First-principles data

ZrAl2Ge in P4/mmm; r2SCAN meta-GGA; heat of formation -0.36 eV per atom
monoclinic SrGa2As2 (strontium gallium arsenide) in P2/m, no. 10; r2SCAN+rVV10; heat of formation -0.79 eV per atom
tetragonal Au2Zn intermetallic in I4/mmm, no. 139; r2SCAN meta-GGA; heat of formation -0.17 eV per atom
monoclinic MgZn2S3 (magnesium zinc sulfide) in Cc, no. 9; r2SCAN meta-GGA; heat of formation -1.19 eV per atom
orthorhombic YPd intermetallic in Cmcm, no. 63; r2SCAN meta-GGA; heat of formation -0.92 eV per atom; vs experiment: YPd (phase not stated): formation enthalpy -190 kJ/mol (298 K, high temperature calorimetry)
orthorhombic BaCa2Sn2O7 (barium calcium tin oxide) in Cmc21, no. 36; r2SCAN meta-GGA; heat of formation -2.56 eV per atom
rhombohedral In6WO12 (indium tungsten oxide) in R-3, no. 148; DFT (PBEsol); heat of formation -1.75 eV per atom
CaCd3O4 in Cmmm; r2SCAN+rVV10; heat of formation -1.82 eV per atom
monoclinic Ta2V3C4 (tantalum vanadium carbide) in C2/m, no. 12; r2SCAN meta-GGA; heat of formation -0.66 eV per atom
tetragonal Pt5Be4Cd intermetallic in P4/mmm, no. 123; r2SCAN meta-GGA; heat of formation -0.72 eV per atom
rock-salt CeN; r2SCAN meta-GGA; heat of formation -1.70 eV per atom; vs experiment: formation enthalpy -326.6 kJ/mol (298 K)
orthorhombic KFeF3 (potassium iron fluoride) in Cmmm, no. 65; r2SCAN+U; heat of formation -2.78 eV per atom